Simulation summary

Formula & Symmetry & System & Method & Result & measured \\
\hline
CrTiN2 & P4/mmm & C substituting for N (next to 2 Cr and 4 Ti), 1 in 16 & DFT (PBE) & lattice constant a 2.981 Å; c-axis length 4.181 Å; average distance from the impurity site to the 6 nearest atoms 2.086 Å; volumetric strain based on volume per atom 0.352 % & - \\
Ni2CuSn & Cmcm & (001) surface, 4.3 Å film & DFT (PBE) & work function Φ 4.52 eV & - \\
trigonal Se & #154 & - & DFT-LDA & theoretical largest spacing between adjacent energy levels near the Fermi level 0.349 eV; theoretical occupied-unoccupied gap 0.349 eV & band gap 1.8 eV (grey (trigonal)) \\
rhombohedral Sb2 Se2 Te1 & #166 & two-dimensional crystal, number of layers: 1 & r2SCAN+D4 & energy of cleavage 0.27 J m⁻² & - \\